DFT results

1. Cu₂TlBr₈ [P1̄, No. 2]: r²SCAN+rVV10 mean Bader basin volume V_Bader of Tl 19.8 Å^3, mean Bader basin volume V_Bader of Cu 12.9 Å^3, mean Bader basin volume V_Bader of Br 33.6 Å^3
2. NiSbP₂O₈ [P2₁/m, No. 11]: r²SCAN+U per-atom electron population of the occupied P(3p) states 1.1, phosphorus 3p band centre (filled states only, valence band top at zero) -6.91 eV, per-atom electron population of the occupied O(2p) states 5.0, oxygen 2p band centre (filled states only, valence band top at zero) -4.83 eV
3. AlSb₂Te₂BrCl₄ [C2/c, No. 15]: r²SCAN+rVV10 elastic constant C44 21.5 GPa, elastic constant C55 10.7 GPa, elastic constant C66 10.0 GPa, elastic constant C15 6.8 GPa, elastic constant C25 -1.3 GPa, elastic constant C35 -2.7 GPa
4. Au₂Ag₃Ca₄ [P3̄m1, No. 164]: DFT-r2SCAN mean Bader basin volume V_Bader of Ca 14.7 Å^3, mean Bader basin volume V_Bader of Ag 28.7 Å^3, mean Bader basin volume V_Bader of Au 35.2 Å^3
5. Sr₃Cs₂Cl₈ [C2/m, No. 12]: r²SCAN+rVV10 principal EFG component Vzz at the Cs site -3.70 ×10²¹ V/m², EFG asymmetry parameter η at the Cs site 0.30, absolute value of the nuclear quadrupole coupling constant of cesium 0.307 MHz, max. NQR freq. (Cs) 0.065 MHz
6. CuLaF₅ [C2/c, No. 15]: DFT-HSE06 largest sphere-integrated Cu moment magnitude 0.82 Bohr magnetons
7. Sn₂Ag₂ScLa [P3m1, No. 156]: DFT-r2SCAN Re εr at 633 nm wavelength 2.2, ε2 at 633 nm 21
8. Al₂ZnPdIr₂Zr₃ [Amm2, No. 38]: DFT-r2SCAN unscreened plasma energy of the conduction electrons 3.48 eV, lowest principal unscreened plasma frequency 2.20 eV, lowest plasmon frequency 16.76 eV, solar absorptance at zero transmittance 43 %, luminous transmittance T_lum for a 10 nm thin film 18 %, width of the hyperbolic frequency range 0.00 eV
9. Ba₅Sb₃O [I4/mcm, No. 140]: r²SCAN+rVV10 mh* (ab plane) 0.85 m0, mh* along c 17 m0
10. MnB2I8 [C2/m]: r²SCAN+U+rVV10 effective mass of electrons 1.20 m0
11. NiY₂Ge₆ [Amm2, No. 38]: DFT-r2SCAN modulus of rigidity 62.6 GPa, tensile modulus 153 GPa, Poisson ratio (ν) 0.22, crystal density 6.49 g/cm^3, B 90.0 GPa, universal anisotropy factor AU 0.06
12. InAu₄Sb₃ [Cmmm, No. 65]: DFT-r2SCAN enthalpy of formation -0.07 eV/atom
13. Al₇Au₃Sc [R3̄c, No. 167]: DFT-r2SCAN ε″ (interband, 0.5 eV) 19, ε″ (interband, 0.75 eV) 23, ε″ (interband, 1 eV) 31, ε″ (interband, 1.25 eV) 29, ε″ (interband, 1.5 eV) 29, ε″ (interband, 2 eV) 27
14. TaVMo6 [P4/mmm]: DFT-r2SCAN lightness (L*) 81, CIE a* 0.00, CIELAB b* 0.00, C* value in CIELAB color space 0.00
15. Tm₂LaTl₃Te₆ [C2/m, No. 12]: r²SCAN+rVV10 energy separation between the two highest valence bands 0.88 eV
16. YSc2Ir [Pnma]: DFT-r2SCAN mean Bader basin volume V_Bader of Y 20.1 Å^3, mean Bader basin volume V_Bader of Sc 16.6 Å^3, mean Bader basin volume V_Bader of Ir 39.7 Å^3